## Mo3 Nb5 in P4/mmm, at p = 1.5 GPa
HSE06 results
near-Fermi-level density of states (DOS, window half-width ≈ 0.2 eV): 0.702 states/eV per atom

## Ag1 Ge1 V1 in P4/nmm
r²SCAN results
near-Fermi-level density of states (DOS, window half-width ≈ 0.2 eV): 0.791 states/eV per atom
direction-averaged ωp: 3.788 eV
bare in-plane plasma frequency ωp,ab: 4.294 eV
intraband plasma frequency ωp (E ∥ c): 2.485 eV
orientation-averaged ρλ product: 12.78 10⁻¹⁶ Ω m²
resistivity–mean free path product in the basal plane: 10.47 10⁻¹⁶ Ω m²

## Mn1 Te4 Ti1 in P-3m1, +0.75% shear deformation between [11-20] and [0001]
r²SCAN+rVV10 results
near-Fermi-level density of states (DOS, window half-width ≈ 0.2 eV): 0.489 states/eV per atom
degree of spin polarisation around EF: 53.42 %
maximum site-projected spin moment: 3.620 μB
strain energy Es: 0.050 meV atom⁻¹
shear component of the stress tensor: 0.083 GPa

## Hf3 Si2 in P4/mbm
LDA results
near-Fermi-level density of states (DOS, window half-width ≈ 0.2 eV): 0.725 states/eV per atom

## Zr5Mo in C2/m
LDA results
near-Fermi-level density of states (DOS, window half-width ≈ 0.2 eV): 1.351 states/eV per atom

## Ti2MoAl in Fm-3m
r²SCAN results
near-Fermi-level density of states (DOS, window half-width ≈ 0.2 eV): 0.656 states/eV per atom
mean magnitude of the group velocity on the Fermi surface: 3.315 10⁵ m/s
VRH shear modulus G: 58.44 GPa
isotropic Young's modulus in the Voigt–Reuss–Hill (VRH) scheme: 156.1 GPa
C11: 222.5 GPa
C12: 125.9 GPa

## B2 Co2 La1 in I4/mmm, at p = 12 GPa
SG4 results
near-Fermi-level density of states (DOS, window half-width ≈ 0.2 eV): 0.405 states/eV per atom
direction-averaged ωp: 4.272 eV
bare in-plane plasma frequency ωp,ab: 3.651 eV
intraband plasma frequency ωp (E ∥ c): 5.301 eV
orientation-averaged ρλ product: 12.45 10⁻¹⁶ Ω m²
resistivity–mean free path product in the basal plane: 16.60 10⁻¹⁶ Ω m²

## Hf2CO in I41/amd
r²SCAN results
near-Fermi-level density of states (DOS, window half-width ≈ 0.2 eV): 0.285 states/eV per atom